Calculations on neutral S$_{Cu}$ in CuGaS$_{2}$ (P4/mmm, tetragonal) (cell size N$_{atoms}$ = 32) with r²SCAN yield a density of states within about 0.4 eV of the Fermi level of 0.311 states/eV per atom.